Compound, Case, Theory, Remark, "Binding energy of the Ti 2p3/2 photoemission line (zero at the Fermi level, calibrated using one measured line) [eV]"
clean (001) face of TiSi2 in the C54 structure, "surface Ti atom (bonded to 8 Si, and to S of the adsorbate; 0.1 Å below the adsorbate-free surface's top heavy atom) beside reacted SOCl2 (split into S (on Si and Ti), O (on Si and Ti) and 2 × Cl (on Ti)), areal coverage of 0.64 per square nanometer", RPBE ΔSCF on r2SCAN+rVV10 geometries, "its lab check passed, but had no case like this; the thin slab distorts; the surface is metastable, as it has a lower form; its calibration, in a metal, may not carry over; other products may be lower", 453.82